formula; symmetry; functional; ΔH_f [eV/atom]
NaAgY2S4; P2/m; r²SCAN; -1.83
InGaS2; P63mc; r²SCAN+rVV10; -0.70
CsPd2H; Fd-3m; GGA-PBEsol; -0.16
CsLiHfF6; P312; r²SCAN; -3.68
ZrBrCl; P-6m2; vdW-DF-cx; -1.63
CaMg2Br6; P-31m; r²SCAN+rVV10; -1.89
Li3H2; P-3m1; r²SCAN; -0.34
CaAg2Tl; Pmma; r²SCAN; -0.25